Crystal & System & Functional & Effective coordination number of O & Mean interatomic distance from O to its bonded neighbors [angstrom] \\
\hline
polar orthorhombic (Pca21) Hf0.5Zr0.5O2 with Ba on 3.12% of the cation sites and compensating vacancies on 1.56% of the O sites & clamped to the polar phase's (111) plane at 0% biaxial strain, in its own lowest orientation, one quasi-random Zr16Hf15BaO63 cell & r2SCAN+rVV10 & 3.3 & 2.136 \\
polar orthorhombic HfO$_{2}$ (space group Pca2_1) with 3.12% of the cations replaced by Sc and 3.12% by V & zero stress, one Hf$_{30}$ScVO$_{64}$ special quasirandom structure (SQS) & r2SCAN+rVV10 & 3.3 & 2.113 \\